formula, space group, theory, surface formation energy [J/m^2]
(110)-oriented LiIrSn4 surface, #140, DFT-PBE, 0.63